Simulation summary

| compound | space group | theory | remark | mixing energy relative to MgLaAg and MgYAg in the P-62m structure [meV/atom] |
|---|---|---|---|---|
| Mg<sub>3</sub>LaY<sub>2</sub>Ag<sub>3</sub> | #38 | HSE12 | doubtful: it includes the strain energy of another functional's geometry | 5.089 |